First-principles data

Task: estimate the r2SCAN+rVV10 result for a P-on-As substitution (next to 2 Si) in monoclinic Ba$_{3}$Si$_{2}$As$_{4}$ (C2/c) (1 in every 16 substituted) (remark: doubtful: it includes the strain energy of another functional's geometry).
Answer: substitution energy 0.0 eV

Task: estimate the r2SCAN result for a Li-on-Al substitution in trigonal Co$_{2}$AlSi$_{2}$ (P-3m1) (1 in every 6 substituted).
Answer: substitution energy 1.1 eV